First-principles data

DFT-r2SCAN run on AcPd4Cd in F-43m finished: states at the Fermi level per eV per atom of its element (Ac 6d) = 0.27, states at the Fermi level per eV per atom of its element (Ac 5f) = 0.091, states at the Fermi level per eV per atom of its element (Pd 4d) = 0.51, states at the Fermi level per eV per atom of its element (Cd 4d) = 0.003
DFT-r2SCAN run on MgMn4S8 in F-43m finished: states at the Fermi level per eV per atom of its element (Mn 3d) = 0.35, states at the Fermi level per eV per atom of its element (S 3p) = 0.31